a Si dangling bond (backed by three O) with added O near the interface of SiO2 on the polar faces of 4H-SiC, 4.6 Å into the amorphous SiO2 from interface 1, the Si face, (0001), of 4H-SiC against SiO2 by r²SCAN (remark: one site in one model; a lower structure may be missing; the passivant also bonds to other atoms; the same calculation in HSE06 missed its lab check) => transition level above valence band of 4H-SiC (0/-1) 0.10 eV
V_O near the Al₂O₃/4H-SiC(0001) interface, 5.9 Å into the amorphous Al2O3 from interface 1, the Si face, (0001), of 4H-SiC against Al2O3, at a site bonded to 3 Al by TASK (remark: one site in one model; a metastable level in HSE06; includes a wider rearrangement of the stack; not converged with the cell's size; the same calculation in HSE06 missed its lab check) => transition level above valence band of 4H-SiC (+1/0) 1.33 eV